## 4H-SiC (P63mc), Cl on C's site next to interstitial F, on the hexagonal site of C, net spin 1 μB at charge +1 and 0 μB at charge 0
DD-r2SCAN results
remark: such values missed their lab check
emission linewidth at 0 K for electron capture by the +1 charge state: 0.31 eV
free-to-bound emission linewidth at 0 K (hole capture in charge state 0): 0.47 eV

## m-hafnium oxide, hydrogen–indium complex (H_i–In_Hf), net spin 0 μB at charge 0 and 1 μB at charge -1
r²SCAN results
remark: one charge is never the lowest (negative U); one charge would lose its carrier to a band; the host also self-traps holes; such values missed their lab check
free-to-bound emission linewidth at 0 K (hole capture in charge state -1): 0.52 eV